First-principles data

* γ-germanium(IV) nitride in Fd-3m, #227: PBE (remark: doubtful) directionally averaged hole effective mass (harmonic mean) 0.761 m_0
* tetragonal TiNbSr2O6 in I4/m, #87: PBE formation energy per atom -3.01 eV atom⁻¹
* TiTaRuCo in P4mm, +3% biaxial strain in the (110) plane, other dimensions held: MACE-MPA-0 (machine-learned potential) strain energy 33.41 meV/atom, average in-plane normal stress (+ tensile, − compressive) 11.41 GPa
* tetragonal PtCoFe6 in P4/mmm, #123, +1.6% biaxial strain in the (100) plane: PBEsol net magnetization 2.27 Bohr magnetons per atom
* trigonal SnHfSSe3 in P3m1, #156, +2% biaxial strain in the (0001) plane: TPSS directionally averaged hole effective mass (harmonic mean) 0.605 m_0
* cubic ordered Mg0.75Cd0.25O in Pm-3m, #221, +2% biaxial strain in the (001) plane: PET-OMAD-S (machine-learned potential) strain energy 6.521 meV/atom, average in-plane normal stress (+ tensile, − compressive) 4.700 GPa
* monoclinic AgCuNiPd in Cm, #8: PBE average Cu-site bond length (12 nearest neighbors) 2.719 Å
* trigonal InNiCo in P3m1, #156: LAK net magnetization 0.62 Bohr magnetons per atom
* marcasite-type ruthenium diarsenide in Pnnm, #58, at 4 GPa: HSEsol calculated bandgap 1.07 eV [measured: RuAs2 (Pnnm) at ambient pressure: band gap 0.8 eV]
* trigonal copper gallium disulfide (CuGaS2) in P3m1, #156: PET-MAD-S 1.6 (machine-learned potential) lowest zone-center optical phonon frequency (negative if imaginary) 67.08 cm-1
* cubic AlCu2Ag in F-43m, #216, at 1.5 GPa: EAM (force field) volume 14.3 Å³ per atom
* rhombohedral AlZnScO4 in R3m, #160: rigid-ion Morse (force field) B0 201 GPa
* monoclinic B3AlP2As2 in Cm, #8: PET-OMat-S (machine-learned potential) lowest zone-center optical phonon frequency (negative if imaginary) 86.44 cm-1
* tetragonal ordered Sc0.5In0.25Al0.25N in P4/mmm, #123, -1% uniaxial strain along [001]: PBEsol volume 10.9 Å³ per atom
* rhombohedral Sn2C5Si in R3m, #160: PW91 formation energy per atom 1.10 eV atom⁻¹
* Ge2SSe in Pmn21: rev-vdW-DF2 directionally averaged hole effective mass (harmonic mean) 0.319 m_0
* triclinic AlGaInAs3 in P1, #1: PBE+D3(BJ) directionally averaged hole effective mass (harmonic mean) 0.123 m_0
* tetragonal GeHf5N8 in I-4, #82: PBE volume 13.3 Å³ per atom
* SiSn2GeO8 in Cmm2: r2SCAN calculated bandgap 2.28 eV
* cubic LaCeMg2 in Fm-3m, #225, +0.5% biaxial strain in the (001) plane: r2SCAN+rVV10 N(E) within ~0.2 eV of EF 1.766 states/eV per atom, mean Fermi velocity ⟨vF⟩ 1.493 10⁵ m/s, spin polarization ratio near the Fermi energy 46.74 %, largest atomic spin magnetic moment 0.957 Bohr magnetons
* Mo9PtRuCu in P4mm: r2SCAN N(E) within ~0.4 eV of EF 0.800 states/eV per atom
* hexagonal ReTaW2S8 in P-6m2, #187, +1% uniaxial strain along [11-20]: r2SCAN+D3(BJ) N(E) within ~0.4 eV of EF 0.311 states/eV per atom, spin polarization ratio near the Fermi energy 20.48 %, largest atomic spin magnetic moment 0.465 Bohr magnetons, strain energy 0.922 meV/atom, σ_uniaxial (tensile > 0) 1.655 GPa
* AuAlO2 in R-3m: PBE lowest zone-center optical phonon frequency (negative if imaginary) -88.95 cm-1
* cubic rubidium lead fluoride (RbPbF3) in Pm-3m, #221, at 2 GPa: PET-OMat-S (machine-learned potential) volume 22.0 Å³ per atom